Simulation summary

GGA-PBEsol gives an ordered alloy formed by replacing 1 out of every 16 Ru atoms with Ir in Ru (space group P6₃/mmc, #194) (charge-neutral Ru₁₅Ir cell with P6̄m2 symmetry, under [0001] uniaxial tensile stress, remaining stresses zero) a true tensile stress at 15% strain of 45.3 GPa.

rev-vdW-DF2 predicts that atomic Si adsorbed on Si-terminated Mo3Si(110) precovered with 17.7 Si per nm² (A = 1.35 nm²) (remark: this method missed its lab check on clean surfaces; the surface itself rearranges; the search may have missed a lower arrangement of the layer) has a ΔEf [SiH₄(g)/H₂(g) reference] of -0.09 eV and a weakening of adsorption relative to the clean surface (positive if weaker) of 0.49 eV.

r2SCAN+rVV10 gives a loss peak (mostly the antisymmetric C-H stretch of CH3 bonded to N) in the infrared difference spectrum (after less before, reacting groups only, field normal to the surface, 20 cm-1 line width) of the step NMe2* → NMe* + CH3* (earlier: NMe2 is adsorbed alone) on bare (110)-oriented Mo (simulation cell of 1.1 nm²) (remark: not checked against measurements; the product may have lower forms) an IR intensity loss per cell (equivalent single line of the same peak height) of 2.0 km/mol.

rev-vdW-DF2 predicts that the reaction Ni(tmeda)(CH3)Cl* → Ni(tmeda)Cl* + CH3* on Ni(111) (tmeda: tetramethylethylenediamine) (remark: the barrier may be far too high, as the path may not begin at the reactant's lowest pose; the saddle is mainly another motion than the bond's breaking; further bonds break past the saddle) has a Ni-C bond length in the transition state (breaking bond) of 1.91 Å, an abs(ν_imag) at the TS, rigid slab of 35 cm⁻¹, a net Bader charge of the adsorbate at the transition state of 0.01 e and a zero-point energy correction to the forward activation energy of 0.00 eV.